Computed values

According to GGA-PBEsol, YCuOSe in P4/nmm has an electron effective mass of 0.23 m₀.